Crystal  Case  Functional  Remark  ¹⁷O isotropic hyperfine coupling constant [MHz]  Smallest-magnitude ¹⁷O A-tensor principal component [MHz]  Intermediate-magnitude principal value of the ¹⁷O hyperfine tensor [MHz]  ¹⁷O hyperfine tensor eigenvalue of greatest magnitude [MHz]
a-InGaZnO4 model prepared by cooling at 270 K/ps  O atom (neighbours Ga at 1.85 Å (which has 4 O), Ga at 1.87 Å (4 O), In at 2.25 Å (3 O); 2.93 Å from the defect) at an O vacancy holding one H (charge 0; as H on metal; the missing O was bonded to 2 In and 1 Zn; nearest metals In at 1.8 Å, In at 2.0 Å, In at 2.6 Å, Ga at 3.2 Å and Ga at 3.3 Å)  HSE06 on r2SCAN geometries  not checked against measurements; a learned potential made the glass; this form is never the stable one in HSE06  -72.9  -62.1  -62.2  -94.4